Computed values

Crystal  Symmetry  System  Theory  Remark  Result
rutile vanadium(IV) oxide  -  -  PBEsol  -  net magnetization 0.3 μ_B/atom
Bi1 Sb1 Se1 Te2  -  isolated sheet, two layers, turned 180°, Te over Se  HSE06@PBE  -  calculated smallest direct gap 0.826 eV
Cd4 S1 Se2 Te1  Cm, no. 8  1 + 1 superlattice  PBE  -  calculated bandgap energy 0.0 eV
Ge1 Si6 Sn1  P3m1, no. 156  3 + 3 superlattice  PBEsol  -  density of states N(E) averaged over approximately EF ± 0.4 eV 0.118 states/eV per atom
Mn1 Ni1 Se1 Te1  P3m1, no. 156  -  LDA  -  average volume per atom 17 Å3/atom
Ge2P2Te  -  sheet, two layers, parallel, P over Ge  PBE+D3  -  density of states N(E) averaged over approximately EF ± 0.2 eV 0.385 states/eV per atom
Hf1 O4 V1  Cmmm, no. 65  1 + 1 superlattice  LDA+U  -  calculated bandgap energy 1.6 eV
Mo1 N2 V1  P-6m2, no. 187  -  PW91  doubtful: it includes the strain energy of another functional's geometry  formation energy from the elements -0.8 eV atom⁻¹
stannic sulfide  -  isolated sheet  MS2  -  electron affinity χ 5.1 eV
Co1 Cu1 P4  P-1, no. 2  -  MACE-MPA-0 (machine-learned potential)  -  incompressibility 120 GPa
Ba1 Bi4 Mg4 Sr1  P-3m1, no. 164  1 + 1 superlattice  MACE-MPA-0 (machine-learned potential)  -  average volume per atom 34 Å3/atom
LiAgTa2O6  R32  1 + 1 superlattice  PBEsol  -  mh* (harmonic average over directions) 1.873 m_e